Computed values

r2SCAN meta-GGA run on CrCa4N4 (space group P-1, #2) finished: V_zz(Cr) = -2.80 ×10²¹ V/m², (V_xx − V_yy)/V_zz at the Cr site = 0.95, magnitude of C_Q(Cr) = 10.2 MHz, highest-frequency Cr NQR line = 5.80 MHz